1. ordered Ge0.5Si0.5O2 (space group Cmmm), biaxially strained by +3% in the (001) plane: GW (G0W0 from LDA) calculated smallest direct gap 5.032 eV
2. HfSiO4 (space group P-3m1): DFT-PBEsol calculated smallest direct gap 3.977 eV